First-principles data

Compound  Case  Functional  Remark  E_B(Ni 2p3/2) − E_B(substrate Ni 2p3/2) [eV]  Initial-state Ni 2p3/2 chemical shift referenced to the substrate signal [eV]  ΔBE_final(Ni 2p3/2) vs. substrate peak [eV]
pristine Ni(111)  surface Ni atom (bonded to H and 9 Ni; level with the adsorbate-free surface's top heavy atom; one of 2 alike) beside the adsorbed product of the step N2H4 → NHNH2* + H* (N2H4 dissociates at a bond to H), 1.20 nm⁻² coverage  r2SCAN ΔSCF on r2SCAN+rVV10 geometries  the product may have lower forms; about the mean of a spin-split line  -0.19  -0.38  0.19